Computed values

According to MS0, Hf2WNbTe8 in #25 has a density of states within about 0.4 eV of the Fermi level of 0.462 states/eV per atom. According to hybrid DFT (HSE06), W9V2Nb in #71 (strained +1.8% in shear between [010] and [001]) has a density of states within about 0.4 eV of the Fermi level of 0.350 states/eV per atom, an energy relative to the unstrained cell of 1.767 meV/atom and a shear stress of 2.058 GPa.